Calculated properties

We ran a mean-field microkinetic model on rev-vdW-DF2 (worse than guessing on published processes) on thermal atomic layer deposition of Pt on Pt(111) from Pt(CH2CHCH2)2 and (CH3)2NNH2, with Pt(CH2CHCH2)2 dosed first (doses: 10 Pa for 2 s then 100 Pa for 10 s, with 5 s purges) (remark: this model missed its lab check; the precursor already loosens a ligand as it lands; the model has no sink for the precursor's carbon, so any that stays limits growth; self-limited growth, with solid C favoured; growth that counts as self-limited may still rise with the dose) and found that its net Pt growth per cycle (300 °C) is 4.8 atoms/nm².